DFT results

Compound  System  Method  Remark  Result
the product complex of the gas-phase reaction HfCp2Cl2 + SiF(OH)(OSiH3)2 → Hf(OSiF(OSiH3)2)CpCl2 + CpH  singlet; second reactant: a molecular model of a silanol beside a fluoride; surface modeled: silica  ωB97X-D3(BJ)  -  interatomic distance R(Hf-C) for the bond cleaved during the reaction 3.91 Å; Mayer bond order (MBO) of the Hf–C bond cleaved during the reaction 0.03; interatomic distance R(H-O) for the bond cleaved during the reaction 4.60 Å; Mayer bond order (MBO) of the H–O bond cleaved during the reaction 0.00; Hf–O distance (bond formed in the reaction) 1.94 Å; MBO(Hf–O) for the bond formed during the reaction 0.97
gaseous Hf(tBu)Cl3  name: (tert-butyl)trichlorohafnium  ωB97X-D3(BJ)  -  Hf(center)–C(ligand) distance 2.170 Å; Hf(center)–Cl(ligand) distance 2.335 Å; C–Hf–Cl angle 105 °; θ(Cl–Hf–Cl) 113 °
the gas-phase reaction HfCpCl3 + B(OH)(OSiH3)2 → Hf(OB(OSiH3)2)Cl3 + CpH  second reactant: a molecular model of boron's hydroxyl; surface modeled: silica  ωB97X-D3(BJ)  -  Hf–C bond distance (reacting bond, first reactant) 2.47 Å; Hf-C Mayer BO (reacting bond, reactant 1) 1.82; net charge on the Hf atom in reactant 1 by Hirshfeld partitioning 0.56 e; H–O bond length (reacting bond, second reactant) 0.96 Å; BO_Mayer(H–O) of the reacting bond in reactant 2 0.91
the transition state of the gas-phase reaction Hf(CH3O)3Cp + cyclo[CH2SiH2CH2SiH2] → Hf(CH2SiH2CH2SiH2(cyclo[CHCHCHCHCH]))(CH3O)3  singlet path; second reactant: a molecular model of a carbosilane ring of two Si; surface modeled: a low-k organosilicate  ωB97X-D3(BJ)  another of the model's groups binds in the highest saddle, which may lie too low  interatomic distance R(Hf-C) of the cleaving bond 2.58 Å; Hf-C Mayer bond order (breaking bond) 0.56; interatomic distance R(Si-C) of the cleaving bond 2.02 Å; Si-C Mayer bond order (breaking bond) 0.77; length of the forming Hf–C bond 2.48 Å; Mayer bond order (MBO) of the Hf–C bond being formed 0.39